Simulation summary

When CsAlC2S2O4 [P-1] is calculated with HSE06 (remark: doubtful: the cell and its end members may not have kept one structure), the energy of mixing from CsAlC2O6 and CsAlC2S6 in the R-3 structure is 55.99 meV/atom.